{"formula": "H_fcc/Ru(0001) at θ_H = 1", "case": "surface Ru atom (bonded to 2 H and 9 Ru, and to O of the adsorbate; level with the adsorbate-free surface's top heavy atom; one of 3 alike) beside reacted butanal (turned into C4H9O (with H from the slab, on Ru)), adsorption density 0.99 nm⁻²", "xc": "r2SCAN+rVV10", "remark": "other products may be lower", "shortest bond length Ru-H [Å]": 1.87, "longest bond length Ru-H [Å]": 1.88, "shortest bond length Ru-Ru [Å]": 2.61, "longest bond length Ru-Ru [Å]": 2.75, "bond length Ru-O (to the adsorbate) [Å]": 2.14}